Calculated properties

| Formula | Symmetry | System | Functional | Cleavage energy [J/m2] |
|---|---|---|---|---|
| Pt$_{2}$S$_{2}$Se$_{4}$Zr | Cm | free-standing 2D crystal, 1 layer | HSE06+D3 | 0.29 |
| Mg2BrI3 | Pm | sheet, 1 layer | r2SCAN+rVV10 | 0.18 |